Computed values

BeTe (space group F$\bar{4}$3m, cubic), uniaxial [001] strain of +1.5%, laterally clamped | MACE-MPA-0 (machine-learned potential) | ΔE vs. the undeformed cell: 1.606 meV atom⁻¹ | uniaxial tensile stress (negative in compression): 1.489 GPa